revPBE+D3(BJ) run on Ge3N8Si3 (P-6), point defect In(Si), 1 in 6 (remark: doubtful) finished: total spin magnetic moment of the cell = 0.000 μB, highest spin magnetic moment among all atomic sites = 0.000 μB